First-principles data

amorphous HfO2 with 6.7 OH/nm², HfCl4 adsorbed on a full inhibitor layer of FC6H4NH2 (bound by FC6H4NH2 + OH* → C6H5NF* + H2O; 3.3 per nm²), lateral cell area: 1.19 nm² / r2SCAN+rVV10 (remark: it binds more strongly between the inhibitors; one patch of a glass that a learned potential made) / shortest hafnium–fluorine distance, from the molecule to an inhibitor 2.40 Å / z(Hf, precursor) − z(top heavy atom, undisturbed layer) 0.2 Å / net QTAIM (Bader) charge of the adsorbed species -0.01 e